Simulation summary

S on O's site next to Ti on Hf's site in monoclinic HfO2 in P21/c (charge -1, spin 1/2, on the O site with 3 Hf at a mean 2.08 Å, about C1 symmetry, nucleus: O with 1 Ti at 1.91 Å and 2 Hf at 2.03 to 2.12 Å, 1.91 Å from the atom with the most spin) was studied in HSE, where its principal component of A(¹⁷O) with the smallest absolute value equals 4.30 MHz, its ¹⁷O HFC principal value Aii (second largest in magnitude) equals 4.92 MHz, its principal component of A(¹⁷O) with the largest absolute value equals 5.65 MHz and its core contribution to the ¹⁷O Fermi contact term equals -1.61 MHz. An O monovacancy complexed with a Ga atom occupying a Ti lattice site in rutile (TiO₂) (charge +2, spin 1/2, about C1 symmetry, nucleus: Ti with 6 O at 1.87 to 2.14 Å, 2.14 Å from the atom with the most spin) was studied in DD-PBE0 on HSE06 geometries, where its A_iso(⁴⁷Ti) equals 2.61 MHz, its dipolar hyperfine constant T for ⁴⁷Ti (A∥ = a_iso + 2T) equals -0.17 MHz, its ⁴⁷Ti QCC equals -21.2 MHz and its Voronoi spin population of the atom equals -0.021 electrons. A Zr atom occupying an Y lattice site complexed with a F atom occupying an O lattice site in cubic Y₂O₃ (charge +1, spin 1/2, on the Y site with 6 O at a mean 2.28 Å, about C1 symmetry, nucleus: F with 3 Y at 2.29 to 2.42 Å, part of the defect, 2.81 Å from the atom with the most spin) was studied in r2SCAN on HSE06 geometries (remark: in a test radical the isotropic part was over 25% off the all-electron value), where its a_iso(¹⁹F) equals 152 MHz and its ¹⁹F axial hyperfine parameter (A∥ − a_iso)/2 equals 13.8 MHz. Within GGA-PBEsol, Y on In's site in bixbyite In2O3 in Ia-3 (C2-symmetric In site, charge +2) is found to have an on-site spring constant k_min of yttrium in the most compliant direction of 15.0 eV/Å², an on-site force constant of Y along the intermediate principal axis of 19.3 eV/Å² and a maximum principal value of the onsite force-constant tensor Φii of the yttrium atom of 23.7 eV/Å².